Calculations on LuTiSeO6 (P312) with MACE-MPA-0 (machine-learned potential) yield an E_form of -2.38 eV atom⁻¹.
Calculations on Na2BiAsSnS6 (P3) with MACE-MPA-0 (machine-learned potential) yield an E_form of -0.55 eV atom⁻¹.
With r²SCAN, we obtain for α-lead(II) orthovanadate (remark: doubtful: it includes the strain energy of another functional's geometry) an E_form of -2.11 eV atom⁻¹. Experimentally, Pb3V2O8 (P21/c) has a formation enthalpy of -567.7 kcal/mol (powder, 298.15 K, from the elements, solution calorimetry).
Calculations on AuInSe2 (I4/mcm) with PET-OMAD-S (machine-learned potential) yield an E_form of 0.06 eV atom⁻¹.
Calculations on cesium trichlorocobaltate(II) (P6_3/mmc) with GGA-PBE yield an E_form of -1.22 eV atom⁻¹.
Calculations on Sr2HfRuO6 (C2/m) with r²SCAN (remark: doubtful: it includes the strain energy of another functional's geometry) yield an E_form of -2.91 eV atom⁻¹.
Calculations on Zr2Nb2WC5 (R-3m) with PET-OMat-S (machine-learned potential) yield an E_form of -0.54 eV atom⁻¹.
Calculations on Mn2NiS2Se (P3m1) with PET-OMat-S (machine-learned potential) yield an E_form of -0.38 eV atom⁻¹.
Calculations on ordered Sn0.125Ge0.75Si0.125 (Pm) with GGA-PBE yield an E_form of 0.05 eV atom⁻¹.
With vdW-DF-C09, we obtain for PtPdNi2Ge4 (Pm) (remark: doubtful: it includes the strain energy of another functional's geometry) an E_form of -0.33 eV atom⁻¹.
With PET-OMat-S+D3(BJ) (machine-learned potential), we obtain for ordered AlP0.5As0.5 (R3m) an E_form of -0.49 eV atom⁻¹.
Calculations on BGaAl2Sb4 (Cm) with GGA-PBE yield an E_form of 0.07 eV atom⁻¹.